Calculated properties

- iron diboride (Pnma), temperature: 900, doping: 20: DFT (r2SCAN) complexity factor N_v*K* at a hole doping level of 10²⁰ cm⁻³ and T = 900 K 1.8, peak thermoelectric power factor (PF) for holes at 900 K with a constant relaxation time of 10 fs 55.0 μW/(cm K²), maximum p-type power factor along the best axis at 900 K (τ = 10 fs) 69.2 μW/(cm K²), ratio of the maximum p-type power factor along the best axis to the worst-axis power factor at the same carrier concentration and 900 K 2.2, two-signed Seebeck coefficient S (T = 900 K) 0.0 μV/K
- BaGe2 (Pnma), temperature: 900, doping: 20: DFT (r2SCAN) complexity factor N_v*K* at a hole doping level of 10²⁰ cm⁻³ and T = 900 K 0.8, peak thermoelectric power factor (PF) for holes at 900 K with a constant relaxation time of 10 fs 18.6 μW/(cm K²), maximum p-type power factor along the best axis at 900 K (τ = 10 fs) 41.1 μW/(cm K²), ratio of the maximum p-type power factor along the best axis to the worst-axis power factor at the same carrier concentration and 900 K 7.1, two-signed Seebeck coefficient S (T = 900 K) 135 μV/K